Simulation summary

DFT-r2SCAN run on alpha-aluminium oxide (R3̄c, No. 167), Ca_Al–C_O complex, charge +1, C1 symmetry, local vibrational mode: the highest of 2 (remark: its lab check passed, but had no case like this) finished: change in harmonic wavenumber when the defect's carbon-12 atom is replaced by carbon-13 = -24.8 1/cm
DFT-r2SCAN run on diamond cubic elemental silicon (Fd3̄m, No. 227), Sb_Si–B_Si complex, charge 0, C3v symmetry, local vibrational mode: the 2nd highest of 2 (remark: less sure, as it changed much in a smaller cell) finished: ¹¹B→¹⁰B isotope shift of the harmonic frequency for the defect's B atom = 19.8 1/cm
DFT-r2SCAN run on monoclinic hafnium dioxide (P2₁/c, No. 14), Hᵢ–W_Hf complex, charge -1, C1 symmetry, local vibrational mode: the highest of 2, mainly a stretch of W-H finished: change in harmonic wavenumber upon deuteration at the defect's H site = -638.7 1/cm, harmonic H/D frequency ratio with the defect's H replaced by D = 1.409
DFT-r2SCAN run on 4H-carborundum (P6₃mc, No. 186), Hᵢ–Cᵢ complex, 4H polytype, charge -1, C1 symmetry, local vibrational mode: the 3rd highest of 7 found about its light atoms, an asymmetric C-C-Si stretch (remark: further local modes may be missing) finished: change in harmonic wavenumber when the defect's carbon-12 atom is replaced by carbon-13 = -29.1 1/cm, harmonic isotopic shift Δν relative to ¹²C on ¹³C labeling of a single site 1.46 Å from the C of the defect = -19.8 1/cm
DFT-r2SCAN run on wurtzite gallium mononitride, N_Ga center, charge +1, C3v symmetry, local vibrational mode: the highest of 5, 2-fold degenerate (remark: may lie within the host's longitudinal optical band) finished: Δω_harm (¹⁴N → ¹⁵N at the defect N) = -10.6 1/cm
DFT-r2SCAN run on ordered Hf₀.₅Zr₀.₅O₂ (Pc, No. 7), Hᵢ–Y_Zr complex, polar orthorhombic phase, Hf and Zr in alternate (001) planes, charge 0, C1 symmetry, local vibrational mode: the 3rd highest of 3, a bend or wag of H across its bond to O (remark: may lie within the host's longitudinal optical band) finished: harmonic wavenumber shift Δν for ¹⁸O-for-¹⁶O substitution at one oxygen atom 0.97 Å from the defect's hydrogen = -2.1 1/cm
DFT-r2SCAN run on beta-Si3N4 (P63/m), C on Si's site next to O on N's site, charge -2, C1 symmetry, local vibrational mode: the 2nd highest of 2 found about its light atoms, in a phonon gap (remark: its lab check passed, but had no case like this; may lie within the host's longitudinal optical band) finished: change in harmonic wavenumber when the defect's carbon-12 atom is replaced by carbon-13 = -7.6 1/cm
DFT-r2SCAN run on alpha-quartz silicon(IV) oxide, F_O–C_Si complex, charge +1, C1 symmetry, local vibrational mode: the 2nd highest of 4 (remark: its lab check passed, but had no case like this) finished: change in harmonic wavenumber when the defect's carbon-12 atom is replaced by carbon-13 = -38.8 1/cm
DFT-r2SCAN run on diamond-cubic germanium, Hᵢ–B_Ge complex, at the measured lattice, charge 0, C3v symmetry, local vibrational mode: the 4th highest of 4, a bend or wag of H across its bond to B, 2-fold degenerate finished: change in harmonic wavenumber upon deuteration at the defect's H site = -133.4 1/cm, harmonic H/D frequency ratio with the defect's H replaced by D = 1.377, ¹¹B→¹⁰B isotope shift of the harmonic frequency for the defect's B atom = 1.3 1/cm
DFT-r2SCAN run on bixbyite yttrium(III) oxide, Hᵢ center, charge -1, C3 symmetry, local vibrational mode: the highest of 2, 2-fold degenerate finished: change in harmonic wavenumber upon deuteration at the defect's H site = -319.6 1/cm, harmonic H/D frequency ratio with the defect's H replaced by D = 1.392
DFT-r2SCAN run on zinc blende ZnSe, Hᵢ center, charge +1, C3v symmetry, local vibrational mode: the highest of 2, mainly a stretch of Se-H finished: change in harmonic wavenumber upon deuteration at the defect's H site = -668.6 1/cm, harmonic H/D frequency ratio with the defect's H replaced by D = 1.406